DFT results

At the PBEsol level, Ag2 Be1 Ge1 S1 Te3 (#1) shows an average volume per atom of 25.4 Å^3/atom.

According to MACE-MPA-0 (machine-learned potential), Fe3 Se1 (#63) (remark: without LO-TO splitting) has an ω<sub>max</sub>(Γ) of 194 cm⁻¹.

At the PBEsol level, Al2 As2 Ga1 P1 (#44) shows a static dielectric constant ε<sub>0</sub> of 12.2.

At the MACE-MPA-0 (machine-learned potential) level, Ge1 Hf1 Li1 Rh1 (#216) shows an average volume per atom of 15.0 Å^3/atom.

According to HSE06+D3(BJ), C<sub>6</sub>H<sub>8</sub>N<sub>2</sub>O<sub>3</sub> (#15) (pressure: 3 GPa) has an electron effective mass of 3.16 m₀.

According to HSE06, Na2IrF6 (P-31m) (+1% biaxial strain in the (0001) plane) has a maximum local spin moment of 0.633 μB, a strain energy of 0.503 meV/atom and a mean in-plane normal stress in the tension-positive convention of 0.580 GPa.

According to LDA, Hf1 Pt2 Se4 Te2 (#8) (-2% (001) biaxial strain) has a DOS within ~0.2 eV of E<sub>F</sub> of 0.249 states/eV per atom.

At the HSEsol level, Ga2 In1 Pt2 Sc1 (#164) shows a calculated bandgap energy of 0.00 eV.